Simulation summary

formula; symmetry; system; method; result; experiment
orthorhombic WS₂O; Cmme, #67; -; DFT-r2SCAN; volume 24 Å³/atom; -
Rh₂CoAl; -; (11-20)-oriented film, approximately 8 Å thick, with Ga on the outermost Al sites; DFT-r2SCAN; net magnetic moment 0.6 μB/atom; -
hexagonal Mg₇Sb; P-6m2, #187; Cd substitutional on Mg (site 2 of 3), 1 out of 42; DFT-HSE06; density of states within about 0.4 eV of the Fermi level 0.300 states/eV per atom; -
fcc gold; -; -; EAM (force field); "shear modulus (Hill average) 30.08 GPa; Young's modulus (Hill average) 84.46 GPa; elastic constant C11 168.8 GPa; elastic constant C12 135.3 GPa; elastic constant C44 44.51 GPa; Poisson's ratio (Hill average) 0.404"; shear modulus = 27 GPa (fcc), Young's modulus = 78 GPa (isotropic), C11 = 186 GPa (fcc), C12 = 157 GPa (single crystal, 298 K, adiabatic), C44 = 42 GPa (fcc, 298 K), Poisson's ratio = 0.42 (fcc, as drawn)
In4AlP3As2; Cm; -; DFT-r2SCAN; "lattice constant a 7.218 Å; lattice constant b 20.87 Å; lattice constant c 4.160 Å"; -
monoclinic MgLa₂MoO₆; C2/m, #12; Au substitutional on Mg, 1 out of 4; DFT-HSE06; "density of states within about 0.4 eV of the Fermi level 0.066 states/eV per atom; spin polarisation near the Fermi level 100 %; net spin moment of the cell 7 μB; largest spin moment on one atom 1.120 μB"; -
tetragonal TiPt₈; I4/mmm, #139; Au substitutional on Pt (next to 11 Pt and 1 Ti), 4.17% Au doping; DFT-PBEsol; density of states within about 0.4 eV of the Fermi level 0.824 states/eV per atom; -
monoclinic Ge₄Sn₄Se₃STe₄; Pm, #6; -; PET-OMAD-S (machine-learned potential); formation energy -0.3 eV/atom; -